First-principles data

| formula | symmetry | case | functional | calculated Eg^dir [eV] | highest spin magnetic moment among all atomic sites [μB] |
|---|---|---|---|---|---|
| BaLaFeSnO6 | Pc | ferromagnetic (001) planes stacked antiferromagnetically | HSE06 | 3.389 | 4.203 |